Calculated properties

Task: estimate the r2SCAN result for the (100) face of MgZn7Co16S32 (P-43m, no. 215) (no spin).
Answer: surface energy 0.96 J/m2

Q: What does r2SCAN give for Au2Si3Bi (P1)?
A: The mean atomic volume is 21.9 Å³/atom.

Q: What does r2SCAN+rVV10 give for ZrO(NO3)2 (Pbcn)?
A: The magnetization M is 0.00 μB per atom.

Task: estimate the r2SCAN+rVV10 result for Mg3O2Se (P4/mmm, no. 123).
Answer: magnetization M 0.00 μB per atom

Q: What does r2SCAN give for Ir2Si3 (Cmc2_1, no. 36)?
A: The mean atomic volume is 14.4 Å³/atom.

Q: What does r2SCAN+U give for SrFe8In4V2O24 (P-3m1, no. 164)?
A: The stabilisation energy of spiral magnetic order with respect to the lowest-energy collinear order is 10.9 meV per magnetic atom, the spin-spiral twist rate q is 360 ° per nm, the spin-spiral wavelength λ is 10 Å and the canting angle from collinear alignment of the spin spiral's closest spins that rotate relative to each other is 60 °.

Task: estimate the r2SCAN+rVV10 result for RhMo2Te4 (P-1, no. 2).
Answer: mean atomic volume 27.0 Å³/atom

Task: estimate the r2SCAN result for AgRuTaO5 (Imma).
Answer: magnetization M 0.00 μB per atom

Task: estimate the r2SCAN+rVV10 result for Ag2ZnIn (Fm-3m, no. 225).
Answer: crystal density 9.45 g/cm3, energy relative to competing phases 78 meV atom⁻¹, atomization energy per atom 2.65 eV/atom and density of states at the Fermi level 0.19 per eV per atom

Q: What does r2SCAN+rVV10 give for ZrAs2O5 (P21/c)?
A: The formation energy from the elements is -2.18 eV/atom.

Task: estimate the r2SCAN result for SrGa2GeN4 (P3_121, no. 152).
Answer: formation energy from the elements -0.61 eV/atom

Task: estimate the r2SCAN result for Cs2LiCu2Fe2TaSe8 (P2).
Answer: compression modulus 19 GPa

Task: estimate the G0W0 with spin-orbit coupling result for Sc2SnS4 (Pnma).
Answer: theoretical electronic band gap 1.96 eV

Q: What does r2SCAN+U give for MnAlBO5 (Pnnm, no. 58)?
A: The magnetization M is 0.00 μB per atom.

Task: estimate the r2SCAN+rVV10 result for La2V5Sb3 (R-3m).
Answer: crystal density 6.70 g/cm3, energy relative to competing phases 56 meV atom⁻¹, atomization energy per atom 4.82 eV/atom and density of states at the Fermi level 0.39 per eV per atom

Task: estimate the r2SCAN result for Mn3SiB (P-6m2, no. 187).
Answer: mean atomic volume 11.7 Å³/atom